crystal, space group, functional, electronic DOS in a window of about ±0.2 eV centered on the Fermi energy [states/eV per atom], Hill shear modulus [GPa], aggregate Young's modulus Y (VRH) [GPa], directionally averaged bare plasma frequency [eV], direction-averaged ρλ [10⁻¹⁶ Ω m²], ν (Hill average)
Ba1 Cd1 Zn1, No. 12, DFT-PBEsol, 0.612, 11.71, 31.39, 3.005, 29.46, 0.340